DFT results

r²SCAN on r²SCAN+rVV10 geometries run on clean Cu(111), C atom (bonded to H and 2 C; one of 2 alike) of intact adsorbed ScCp3, adsorbed at a surface density of 1.14 × 10¹⁴ per cm² (remark: partly dissociated, with a bond stretched by over 18%) finished: Bader effective charge of carbon in the ground state = -0.14 e, Bader atomic charge q(C) in the core-hole final state, hole charge counted = -1.24 e, ΔN_Bader of the adsorbate (core-hole state minus ground state, overestimates charge transfer) = 0.69, difference between the highest and lowest initial-state C 1s shifts of like atoms = 0.18 eV
r2SCAN run on 4H-SiC, point defect Ir_i, 4H structure, net charge -1 finished: C Bader charge (one atom, 2.0 Å from the defect center) = -2.37 e, C Bader charge (one atom, 2.1 Å from the defect center) = -2.35 e, Si Bader charge (one atom, 2.2 Å from the defect center) = 2.53 e, mean Bader charge on 2 C atoms at 2.2 Å from the defect centre = -2.54 e, mean Bader charge on 2 Si atoms at 2.3 Å from the defect centre = 2.63 e, mean Bader charge on 2 Si atoms at 2.4 Å from the defect centre = 2.72 e
r²SCAN on r²SCAN+rVV10 geometries run on ZrO2(-111) (monoclinic, hydroxylated, bridging OH at 4.5 nm⁻²), C atom (bonded to 3 H and C; C-C 1.54 Å; one of 2 alike) of intact adsorbed AlEt3, adsorbed at a surface density of 0.75 × 10¹⁴ per cm² (remark: a bond of the surface opens) finished: Bader effective charge of carbon in the ground state = 0.01 e, Bader atomic charge q(C) in the core-hole final state, hole charge counted = -1.05 e, ΔN_Bader of the adsorbate (core-hole state minus ground state, overestimates charge transfer) = 0.09
r²SCAN on r²SCAN+rVV10 geometries run on hydroxylated α-Al2O3(0001) termination with 15.3 μ-OH/nm², C atom (in C5CrO5; bonded to O and Cr; one of 5 alike) of the adsorbed product of the step Cr(CO)6 → Cr(CO)5* + CO, adsorbed at a surface density of 0.73 × 10¹⁴ per cm² (remark: the product may have lower forms; less sure, as electrons probably drifted into a level that the hole pulls down) finished: Bader atomic charge q(C) in the core-hole final state, hole charge counted = 0.37 e, ΔN_Bader of the adsorbate (core-hole state minus ground state, overestimates charge transfer) = 0.15
r²SCAN on r²SCAN+rVV10 geometries run on amorphous SiO2 with 4.1 OH per nm², C atom (in C2H6NZr; bonded to 3 H and N; one of 2 alike) of the adsorbed product of the step O-H* + (O)2Zr(NMe2)2* → (O)3Zr(NMe2)* + HNMe2 (earlier: Zr(NMe2)4 binds at O-H and loses NMe2 as HNMe2, then the grafted group loses NMe2 as HNMe2 to another O-H), coverage 0.69 per nm² (remark: one small patch, and a learned potential made the glass; the surface is metastable, as it has a lower form; the product may have lower forms) finished: Bader effective charge of carbon in the ground state = 0.40 e, Bader atomic charge q(C) in the core-hole final state, hole charge counted = -0.72 e, ΔN_Bader of the adsorbate (core-hole state minus ground state, overestimates charge transfer) = 0.15
r²SCAN on r²SCAN+rVV10 geometries run on pristine (101) facet of anatase TiO2, C atom (bonded to 2 H, C and Al; one of 2 alike) of intact adsorbed AlEt3, adsorbed at a surface density of 0.86 × 10¹⁴ per cm² (remark: at best metastable, as a reacted form is lower) finished: Bader effective charge of carbon in the ground state = -0.63 e, Bader atomic charge q(C) in the core-hole final state, hole charge counted = -1.30 e, ΔN_Bader of the adsorbate (core-hole state minus ground state, overestimates charge transfer) = 0.14, difference between the highest and lowest initial-state C 1s shifts of like atoms = 0.06 eV